DFT results

- WSe₂(0001)/Ca₂SnO₄(010) heterostructure: r²SCAN+rVV10 with HSE06 band edges band offset VBM(WSe₂) − VBM(Ca₂SnO₄) 1.43 eV, band offset CBM(WSe₂) − CBM(Ca₂SnO₄) -1.62 eV
- BaSiN₂(010)/OsAs₂(010) heterostructure: r²SCAN+rVV10 with HSE06 band edges band offset VBM(BaSiN₂) − VBM(OsAs₂) 0.561 eV, band offset CBM(BaSiN₂) − CBM(OsAs₂) 3.44 eV
- RbLuS₂(0001)/cubic ZnS(111)A heterostructure: r²SCAN+rVV10 with HSE06 band edges band offset VBM(RbLuS₂) − VBM(ZnS) 2.74 eV, band offset CBM(RbLuS₂) − CBM(ZnS) 2.57 eV
- RaF₂(110)/BaSe(100) heterostructure: r²SCAN+rVV10 with HSE06 band edges band offset VBM(RaF₂) − VBM(BaSe) -3.46 eV, band offset CBM(RaF₂) − CBM(BaSe) 1.67 eV
- I-43d Sc4C3(110) on F-43m GaAs(110): r²SCAN+rVV10 with HSE06 band edges band offset VBM(Sc₄C₃) − VBM(GaAs) 1.26 eV, band offset CBM(Sc₄C₃) − CBM(GaAs) 0.919 eV
- SrS₂(112)/Na₂Se(110) heterostructure: r²SCAN+rVV10 with HSE06 band edges band offset VBM(SrS₂) − VBM(Na₂Se) 1.19 eV, band offset CBM(SrS₂) − CBM(Na₂Se) 0.622 eV
- P-4m2 InGaSb2(100) [zincblende (110)] on I-42d CuInS2(110): r²SCAN+rVV10 with HSE06 band edges band offset VBM(InGaSb₂) − VBM(CuInS₂) 1.02 eV, band offset CBM(InGaSb₂) − CBM(CuInS₂) -0.0597 eV
- ZrSe₂(0001)/Si(111) heterostructure: r²SCAN+rVV10 with HSE06 band edges band offset VBM(ZrSe₂) − VBM(Si) 0.278 eV, band offset CBM(ZrSe₂) − CBM(Si) 0.00804 eV